Computed values

Within DFT (LDA), Ga-doped tetragonal (P42/nmc) ZrO2 with Ga on 6.25% of cation sites and compensating vacancies on 1.56% of O sites (in-plane lattice fixed to the polar phase's (001) plane at -1% biaxial strain, most stable orientation of this phase, one Zr30Ga2O63 special quasirandom structure) (remark: the same calculation in r2SCAN+rVV10 missed its lab check) is found to have a total energy difference with respect to the Pca2_1 ferroelectric film of -20.7 meV per formula unit. Within DFT-HSE06, V_Si close to the interface between nitrided SiO2 and the polar faces of 4H-SiC (0.6 Å into the 4H-SiC from interface 1, the Si face, (0001), of 4H-SiC against nitrided SiO2, at a site bonded to 3 C + 1 N) (remark: one site in one model; a metastable level; a broken-symmetry spin state; this method missed its lab check) is found to have a vertical transition level for charge -1 to -2 above the VBM of 4H-SiC of 2.42 eV, an energy gained by relaxing the defect in charge state -2 from the geometry of charge state -1 of 0.38 eV, a vertical transition level for charge -2 to -1 above the VBM of 4H-SiC of 1.67 eV, an energy gained by relaxing the defect in charge state -1 from the geometry of charge state -2 of 0.37 eV and a configuration coordinate displacement ΔQ for the -1/-2 transition of 1.4 amu^½ Å. Within r2SCAN+rVV10//rev-vdW-DF2, the reaction MoH2Cp2* → MoH2(Cp)* + (Cp)* on Mo/Si-terminated tetragonal MoSi2(110) (remark: the same calculation in rev-vdW-DF2 missed its lab check) is found to have a forward activation barrier from the adsorbed reactant of 0.33 eV and a saddle-point energy with respect to the gaseous reactant of -2.51 eV. Within HISS, the oxygen-vacancy–nitrogen complex near the interface of m-HfO2(001) grown on a-SiO2 (z = 2.5 Å into m-HfO2, with z = 0 at interface 1) (remark: one site in one model; not checked against measurements) is found to have an E_bind of N (isolated-atom reference, positive = stable against loss of the atom), same charge +2 with and without the atom of 1.96 eV, an E_bind of N (isolated-atom reference, positive = stable against loss of the atom), same charge +1 with and without the atom of 3.66 eV, an E_bind of N (isolated-atom reference, positive = stable against loss of the atom), same charge 0 with and without the atom of 5.42 eV, an E_bind of N (isolated-atom reference, positive = stable against loss of the atom), same charge -1 with and without the atom of 9.23 eV, a binding energy (positive if bound) relative to a free N atom (Fermi level at mid-gap of monoclinic HfO2) of 4.92 eV and a binding energy (positive if bound) relative to a free N atom (Fermi level at the CBM of monoclinic HfO2) of 9.01 eV. Within DFT-HSE06, Os substituting for Hf (Os_{Hf}) in m-HfO2 (charge -1, spin 1/2, about C1 symmetry, nucleus: O with 3 Hf at 2.12 to 2.26 Å and 1 Os at 2.18 Å, 2.18 Å from the atom with the most spin) is found to have a site-projected net spin of p character (PAW sphere) of 0.010 electrons. Within r2SCAN+rVV10//rev-vdW-DF2, adsorbed HCOOH → adsorbed HCOO + adsorbed H on Ir(111) bearing 2.5 Me-amd ligands per nm² (1.61 nm² cell, Me-amd: N,N'-dimethylacetamidinate) (remark: the same calculation in rev-vdW-DF2 missed its lab check on clean surfaces' barriers; the barrier may be too high, as the path starts above the reactants' lowest state) is found to have a forward activation barrier from the adsorbed reactant of 0.28 eV and a reverse barrier height, E_b,rev, from products at infinite separation on the surface of 1.06 eV. Within rev-vdW-DF2, the reaction NH2NH* → NH2* + NH* on Rh(100) (remark: not checked against measurements) is found to have an energy change of the surface reaction, each species adsorbed on its own of -1.63 eV. Within DFT-r2SCAN, an O vacancy holding one H (charge -1; with two electrons trapped on metals) in amorphous In-Ga-Zn-O (In:Ga:Zn = 5:1:6) (remark: not checked against measurements; a learned potential made the glass; with the core hole its sign may differ; most sites may ionize in a larger cell; some sites aren't minima in HSE06; some sites include a lasting rearrangement of the glass; most sites are probably less stable than at charge +1) is found to have a 1σ of ΔE_B(O 1s, initial state) over 28 sites, each averaged over O within 4 Å of the defect, referenced to those atoms without the defect of 0.07 eV. N on O's site next to N on O's site in ZrSiO4 [I41/amd] (charge +1, spin 1/2, about C1 symmetry, nucleus: O with 1 Si at 1.62 Å and 2 Zr at 2.09 to 2.42 Å, 2.64 Å from the atom with the most spin) was studied in r2SCAN on HSE06 geometries (remark: a lower, rearranged state exists; in a test radical the isotropic part was over 25% off the all-electron value), where its isotropic part of the ¹⁷O hyperfine tensor equals -2.03 MHz and its anisotropic part b of the ¹⁷O hyperfine interaction (A∥ = a_iso + 2b) equals -5.24 MHz. A C–Y defect pair (C_{Al}–Y_{Al}) in corundum (Al2O3) (charge +2, C1 symmetry, local vibrational mode: the 2nd highest of 3) was studied in DFT-r2SCAN, where its proportion of the vibrational mode's kinetic energy localised on the carbon of the defect equals 0.75, its fractional contribution to the kinetic energy of the mode from one oxygen atom located 1.30 Å from the defect carbon equals 0.12, its kinetic energy distribution (KED) fraction for the more strongly contributing of 2 O atoms located 1.29 Å from the defect C equals 0.07, its fraction of the mode's kinetic energy on an O atom 1.29 Å from the defect's C (smaller fraction of 2 such atoms) equals 0.04 and its angle between the c axis and the displacement of the defect C atom equals 89 °. The band of the symmetric Si-C stretch of CH3 bonded to Si (mixed with the symmetric Si-O stretch of O bonded to two Si; one mode per cell) at the reacting site before the step O-SiMe3* + SiH2Cl2 → O-SiH2Cl* + SiMe3Cl (earlier: SiMe3(NMe2) binds at O-H and loses NMe2 as HNMe2) on α-cristobalite SiO2(101) with a single-silanol density of 4.9 nm⁻² (cell covering 1.6 square nanometres) was studied in DFT-PBEsol, where its average length of the stretching bonds equals 1.864 angstrom. Within rev-vdW-DF2, CH2CH* dissociation into CH2* and CH* on the Co/Si-terminated CoSi2(110) surface (remark: not checked against measurements) is found to have an energy change of the surface reaction, each species adsorbed on its own of -0.04 eV. Within HSE06 on r2SCAN geometries, substitutional Ag on the Si site at the Lomer dislocation core in Si [Fd-3m] (Burgers vector 1/2⟨110⟩, line along ⟨110⟩, glide plane (001), core structure: 5/7 ring, one defect per 15.4 Å of line) (remark: the same calculation in r2SCAN missed its lab check; may be much too strong, as the cell's other dislocations add to the shear; the crystal between the cell's cores is strongly sheared) is found to have a defect–dislocation binding energy at E_F = E_V + 0.23 eV, positive for attraction of 1.20 eV and a defect–dislocation binding energy at E_F = E_V + 0.93 eV, positive for attraction of 1.74 eV. Al(CH3)3 adsorbed on Al/Ir-terminated IrAl(110) precovered with 7.8 CH3 per nm² (1.02 nm² cell) was studied in optB88-vdW//rev-vdW-DF2 (remark: a rough estimate, and no saddle; the path's top lies elsewhere), where its energy cost of forcing the molecule through the layer, with respect to the gas equals 1.81 eV. interstitial O near the interface of HfO2/SiO2 on Si(110) (1.1 Å into the amorphous SiO2 from interface 1, the upper (110) face of Si against SiO2, bonded to 2 Si at charge 0, bonded to 2 Si at charge -2) was studied in DFT-HSE06 (remark: one site in one model; a metastable level; its rebonding leaves an atom further out short of a bond; this method missed its lab check), where its vertical (Franck–Condon) transition level from charge state -1 to -2, above E_V of Si equals 0.88 eV, its energy gained by relaxing the defect in charge state -2 from the geometry of charge state -1 equals 0.38 eV and its configuration coordinate displacement ΔQ for the -1/-2 transition equals 3.0 amu^½ Å. gaseous TeCl(NHtBu) (name: (tert-butylamido)chlorotellurium) was studied in B2GP-PLYP-D3(BJ)//ωB97X-D3(BJ) (remark: not checked against measurements), where its IP_vert equals 8.14 eV, its EA_v equals 0.07 eV, its EA_adiab equals 1.47 eV and its anion vertical detachment energy equals 2.88 eV. A N–Zn defect pair (N_{O}–Zn_{Ga}) in beta-Ga2O3 [C2/m] (charge +2, spin 1, on the Ga site with 4 O at a mean 1.84 Å and the O site with 3 Ga at a mean 1.91 Å, about C1 symmetry, nucleus: N with 1 O at 1.27 Å and 1 Zn at 2.20 Å, part of the defect and with the most spin) was studied in r2SCAN on HSE06 geometries (remark: the ground state is unsure), where its C_Q(¹⁴N) equals 2.28 MHz and its spin density integrated over the atom's Voronoi cell equals 1.291 electrons. An O atom (bonded to 1 In and 2 Ga; 2.70 Å from the defect) at an O vacancy holding two H (charge +2; as one H on metal and a hydroxyl; the missing O was bonded to 3 Ga and 1 Zn; nearest metals Ga at 1.8 Å, Ga at 2.0 Å, Ga at 2.4 Å, Zn at 2.7 Å and Ga at 3.5 Å) in amorphous In-Ga-Zn-O (In:Ga:Zn = 1:4:1) was studied in LAK on r2SCAN geometries (remark: such values missed their lab check; a learned potential made the glass), where its oxygen-17 quadrupolar coupling C_Q equals 4.87 MHz. Within PBE0-D3(BJ)/SMD//B3LYP-D4, the wet-etch step in which aqueous HF2⁻ and NH4⁺ together break the Si-N bond of the SiCN model Si(CH3)(OH)2-NHSiH3 (3 additional explicit water molecules, 1 M preassociated etchant, associative pathway) (remark: this method missed its lab check; ωB97M-V's Si-N barriers are far below those from measured etch rates) is found to have a ΔG‡(25 °C, largest rise from reactants or any earlier minimum) of 61.0 kJ/mol and a log₁₀(k_TST/s⁻¹) per bond (25 °C, [preassociated etchant] = 1 M) of 2.1. Within ωB97X-D3(BJ), the transition state for the gas-phase abstraction reaction Ta(CH3)3Cl2 + Cl → Ta(CH2)(CH3)2Cl2 + HCl (on the doublet potential energy surface) is found to have a breaking C–H bond length of 1.35 angstrom, a MBO of the breaking C–H bond of 0.44, a forming Cl–H bond length of 1.50 angstrom and a MBO(Cl···H) for the bond being formed of 0.53. the second intermediate in the aqueous cleavage of the Si-N bond of Si(NHSiH3)F2-NHSiH3 (a cluster model of silicon nitride) by F⁻ with NH4⁺ (3 further explicit waters, etchant at 1 mol/L, its parts already together, associative path; at this point: adduct) was studied in ωB97M-V/SMD//B3LYP-D4, where its Si-N WBO (bond to leaving group) equals 0.46, its net atomic charge of the silicon centre from intrinsic atomic orbitals equals 1.94 e and its q_IAO(leaving N) equals -0.96 e. SiI3 adsorbed on Ni-terminated δ-Ni2Si(100) (axes b < a < c) precovered with 13.4 Si per nm² (1.05 nm² cell) was studied in RPBE//rev-vdW-DF2 (remark: the same calculation in rev-vdW-DF2 missed its lab check on clean surfaces; the surface itself rearranges), where its formation energy E_f with respect to gaseous HI, SiH4 and H2 equals -2.27 eV. Within DD-r2SCAN, Hf on Al's site next to interstitial H in wurtzite AlN [P63mc] (in its lowest form at each charge) (remark: the pair may not be bound; not checked against measurements) is found to have an Ω_rel for q = +2 with E_F at the valence-band maximum of 10.1 Å³, a ΔV_rel (q = +2, E_F = E_C) of 24.1 Å³, a biaxial strain coefficient of the formation energy ((001) plane, tensile strain positive) in charge state +2, Fermi energy at the valence-band maximum of -62 meV/%, a strain sensitivity of the defect formation energy under [100] uniaxial tensile stress, signed minimum over orientations (q = +2, Fermi level at VBM) of -26 meV/% and an upper limit over orientations of the formation energy vs. tensile strain slope, uniaxial stress along [100], charge +2, Fermi energy at the valence band edge of -20 meV/%. Within BEEF-vdW on rev-vdW-DF2 geometries, an ordered monolayer of the sulfonic acid C6H6O3S (R-SO3H → RSO3* + ½ H2, R = phenyl) on unfunctionalized NiAl(110) (molecules packed at 3.46 per nm², 2 to a cell) (remark: not checked against measurements) is found to have a ΔE_rxn per molecule (vs uncoated surface + gas, negative if favourable) of -1.75 eV and a bare-surface work function Φ_0 of 4.91 eV. Within HSE06 on r2SCAN geometries, a Ga atom (bonded to 4 O; 3.78 Å from the defect) at interstitial H (charge +1; as a hydroxyl; nearest metals In at 2.7 Å, In at 2.8 Å, Zn at 2.8 Å, Zn at 2.8 Å and Ga at 3.1 Å) in amorphous In-Ga-Zn-O (In:Ga:Zn = 2:1:3) (remark: such values missed their lab check; a learned potential made the glass; includes a lasting rearrangement of the glass) is found to have a ⁷¹Ga C_Q of 20.1 MHz. a Si3≡Si• dangling bond near the HfO2/Si(001) interface (0.6 Å into the Si from interface 1, the upper (001) face of Si against HfO2, total charge 0, reaction: Si-H + NH3 → Si-NH2 + H2) was studied in DFT-HSE06 (remark: one path at one site in one model; the bonds that change differ from those named; not checked against measurements), where its forward reaction barrier equals 0.32 eV, its reverse barrier equals 0.49 eV and its reaction energy ΔE_r (E_FS − E_IS) equals -0.17 eV. Within RPBE//r2SCAN+rVV10, the etch step (*N)2Si(OH)2 + H2O(g) + NH3(g) → (*N)Si(OH)3 + *NH + NH3(g) (H2O breaking the Si-N back bond, with NH3 as the proton's relay; once the site has reacted with 1 H2O; the site also has a dative bond to *NH2) on β-Si3N4(0001) surface with 6.0 NH2 and 6.0 NH groups per nm² (simulation cell with a 1.50 nm² cross-section parallel to the surface) (remark: r2SCAN+rVV10 missed its lab check on barriers; a barrierless path may exist; a higher saddle may lie on the way; a lower path may exist; other bonds change too; the saddle covers only a later part of the step; the saddle covers only part of the step) is found to have a reverse barrier from the adsorbed products of 4.11 eV. Within DFT-r2SCAN, an O atom (neighbours Zn at 2.01 Å (which has 4 O), In at 2.16 Å (5 O), In at 2.23 Å (5 O), In at 2.31 Å (6 O); 2.75 Å from the defect) at an O vacancy with one H 2.3 Å away (charge 0; as H on metal; the missing O was bonded to 4 In; the metals nearest to the vacant site are In at 1.9 Å, In at 2.3 Å, In at 2.6 Å, In at 2.8 Å and In at 3.5 Å) in amorphous In-Ga-Zn-O (In:Ga:Zn = 2:1:1) (remark: a learned potential made the glass; this form is never the stable one in HSE06) is found to have a s-projected atomic spin population (PAW sphere) of 0.004 electrons and a spin-up minus spin-down p occupancy of the atom's PAW sphere of 0.027 electrons. Within DFT-HSE06, a N–vacancy defect pair (N_{O}–Vac_{In}) in bixbyite In2O3 [Ia-3] (charge 0, spin 1, on the In site with 6 O at a mean 2.19 Å, about C1 symmetry, nucleus: In with 5 O at 2.09 to 2.18 Å, 3.47 Å from the atom with the most spin) is found to have a ¹¹⁵In nuclear quadrupole coupling constant of 323 MHz, a nuclear quadrupole coupling asymmetry η of 0.16, a spin density integrated over the atom's Voronoi cell of 0.009 electrons, a s-projected spin magnetization within the atom's PAW sphere of 0.001 electrons, a site-projected net spin of p character (PAW sphere) of 0.004 electrons and a N_d↑ − N_d↓ in the atom's PAW sphere of 0.002 electrons. An O atom (neighbours Ga at 1.87 Å (which has 4 O), Ga at 1.93 Å (4 O), Ga at 1.94 Å (5 O); 2.69 Å from the defect) at an O vacancy (charge +2; the missing O was bonded to 1 In, 2 Ga and 1 Zn; nearest metals Zn at 2.2 Å, Ga at 2.3 Å, Ga at 2.3 Å, In at 2.5 Å and Ga at 3.3 Å) in amorphous In-Ga-Zn-O (In:Ga:Zn = 2:3:1) (1 eV broadening, energies calibrated against the measured ZnO peak) was studied in r2SCAN with half a core hole (remark: such values missed their lab check; a learned potential made the glass; includes a lasting rearrangement of the glass), where its O K-edge absorption threshold (taken at a cross-section of 0.25 Mb) equals 532.71 eV, its O K-edge XAS centroid (528–548 eV) equals 539.28 eV, its E_peak (O K-edge XAS, peak 1 of 3) equals 535.5 eV, its O K-edge XAS peak position (peak 2 of 3) equals 539.0 eV and its energy position of peak 3 of 3 in the O K-edge absorption spectrum equals 545.8 eV. Hf substituting for Mo (Hf_{Mo}) in MoN [Pnma] was studied in RPBE on r2SCAN geometries (remark: not checked against measurements; the perfect host can distort, which makes this less sure), where its solution energy of Hf relative to bulk Hf and bulk Mo equals -1.88 eV. 4H-SiC(11-20), clean before adsorbing 1.9 F nm⁻² (simulation cell with a 1.07 nm² cross-section parallel to the surface) was studied in r2SCAN+rVV10, where its Q_Bader (mean, before modification) of surface Si that ends up bonded to 1 added F equals 2.76 e, its avg. Bader partial charge, surface Si carrying 1 added F, after modification equals 3.07 e, its starting mean length of the surviving Si–C back bonds at surface Si to which 1 added F will be bonded equals 1.796 angstrom and its mean d(Si–C) of intact back bonds, post-modification, surface Si with 1 added F equals 1.850 angstrom.